Calculated properties

When Fe3GePo2 (No. 194) is calculated with r2SCAN meta-GGA, the modulus of rigidity (G) is 16 GPa and the elastic modulus is 43 GPa. We ran r2SCAN meta-GGA on calcium praseodymium selenide (CaPrSe2) (No. 123) and found that its modulus of rigidity (G) is 39 GPa and its elastic modulus is 97 GPa. Experiment gives TaC (Fm-3m) a shear modulus of 221 GPa and a Young's modulus of 560 GPa. We ran r2SCAN+rVV10 on TaC (tantalum carbide) (No. 194) and found that its modulus of rigidity (G) is 232 GPa and its elastic modulus is 567 GPa. We ran r2SCAN meta-GGA on GeSi4O2S4 (I-4m2) and found that its modulus of rigidity (G) is 26 GPa and its elastic modulus is 65 GPa.